Calculated properties

AlB5P6 (space group Cm) (-1.6% uniaxial strain along [100]) was studied in HSE06@PBE, where its calculated E_g equals 1.5 eV. Within SevenNet-0 (machine-learned potential), Hf2Nb3N5 (space group I4/mmm, No. 139) is found to have an average volume per atom of 11 Å³ per atom. ordered PbS0.5Te0.5 (space group P4/nmm, No. 129) (under an applied pressure of 4.5 GPa) was studied in r2SCAN, where its relative volume variation equals -7.683 %. Within PET-MAD-S 1.6 (machine-learned potential), CdAlInTe4 (space group I-4, No. 82) (remark: without LO-TO splitting) is found to have a maximum zone-center phonon frequency (no LO-TO splitting) of 317 cm⁻¹. Within r2SCAN+rVV10, CoFe4 (space group Fmmm) is found to have a calculated E_g of 0.0 eV. Within PBEsol, NaAg2 (space group Fd-3m, No. 227) (under an applied pressure of 2.5 GPa) is found to have a bulk modulus of 71 GPa. WTaS2Se2 (space group P-6m2, No. 187) was studied in MS2, where its average DOS within approximately ±0.2 eV of the Fermi level equals 0.438 states/eV per atom. Within PBE, Ni2AsSb (space group P-6m2) (+3% uniaxial strain along [11-20]) is found to have an average volume per atom of 17 Å³ per atom.